Calculated properties

Within DFT (r2SCAN), H interstitial at the coincidence-site-lattice interface between B20 CoSi(001) and N-terminated TiN(111) (Γ = 1/1.15 atoms/nm², 6:15 interface supercell, twisted by 0°, TiN lattice strained 1.5% and -2.4%) (remark: not checked against measurements; an idealized interface, with no sites tried inside the TiN; may not be fully relaxed; the host has moments that may be an artifact; the interface was relaxed in a higher electronic state) is found to have a free-surface segregation energy from an interstitial site in bulk CoSi (negative if bound), solute on the TiN fracture surface of -2.24 eV.